First-principles data

formula  system  method  remark  result
α-cristobalite SiO2(101) with 4.9 single silanols per nm²  band of the Si-O stretch of OH bonded to Hf and Si (one mode per cell) at the reacting site after the step Hf-O-H* + SiCl4 → Hf-O-SiCl3* + HCl (earlier: HfCl4 binds at O-H and loses Cl as HCl, then H2O replaces the grafted group's Cl with OH, releasing HCl (three times)), 1.6 nm² cell  r2SCAN+rVV10  the product may have lower forms  average length of the stretching bonds 1.672 Å; bond-parallel Cartesian force constant k_∥ between the two bonded atoms 19.5 eV/Å²
β-Si3N4(0001) with 6.0 NH2 and 6.0 NH per nm²  band of the symmetric N-H stretch of weakly hydrogen-bonded NH2 bonded to Si (4 modes per cell) at the reacting site before the step N-H* + HfCl4 → N-HfCl3* + HCl, 1.5 nm² cell  r2SCAN+rVV10  -  average length of the stretching bonds 1.011 Å; bond-parallel Cartesian force constant k_∥ between the two bonded atoms 41.8 eV/Å²; d_HB(H···N) 2.24 Å